First-principles data

We ran r²SCAN+rVV10 with HSE06 band edges on Pnnm platinum digermanide (110)/R3̄m cadmium cyanamide (011̄2) (remark: this method failed a lab check: a barrier's change between two metals on one substrate) and found that its electron barrier is 1.64 eV and its hole barrier is 1.95 eV.